crystal; case; method; remark; result
T-phase (P42/nmc) ZrO2 (001) film with 2 layers of metal ions and vacuum on both sides; indexed on a 3.6 × 3.6 × 5.2 Å cell, with 2 H2O taken up on each face per 26 Å² cell; r²SCAN on r²SCAN+rVV10 geometries; "not checked against measurements; the film left that phase as it relaxed, and what it became depends on the search; sensitive to the arrangement of H"; unsigned vacuum potential jump ΔV_vac between opposite faces 0.00 eV
(111) slab in vacuum with 5 cation layers cleaved from bulk cubic HfO2 (space group P-43m); with 2 H2O taken up on each face per 44 Å² cell; PBEsol on r²SCAN+rVV10 geometries; "not checked against measurements; the film left that phase as it relaxed, and what it became depends on the search; sensitive to the arrangement of H"; unsigned vacuum potential jump ΔV_vac between opposite faces 1.02 eV
a free-standing (011) film of 8 cation layers cut from monoclinic (P21/c) Hf0.5Zr0.5O2; Hf and Zr in alternate planes, with 5 H2O taken up on each face per 38 Å² cell; PBEsol on r²SCAN+rVV10 geometries; "not checked against measurements; some molecules are loosely bound and turn easily; sensitive to the arrangement of H"; unsigned vacuum potential jump ΔV_vac between opposite faces 0.02 eV
suspended 4-cation-layer-thick TiO2 membrane cut parallel to the (101) plane of anatase (I41/amd); 2×1 cell, with 2 H2O taken up on each face per 39 Å² cell; r²SCAN+rVV10; "not checked against measurements; sensitive to the arrangement of H"; "unsigned vacuum potential jump ΔV_vac between opposite faces 0.01 eV; shift in bulk-based ionization potential from the bare-slab value (averaged over both surfaces) -1.10 eV"
β-Ga2O3 film (C2/m phase, (-201) orientation, free-standing, 6 cation layers); indexed on a 12.2 × 3.0 × 5.8 Å cell, 2×1 cell, with 2 × (O replaced by NH) on each face per 45 Å² cell; PBEsol on r²SCAN+rVV10 geometries; "not checked against measurements; sensitive to the arrangement of H"; unsigned vacuum potential jump ΔV_vac between opposite faces 0.01 eV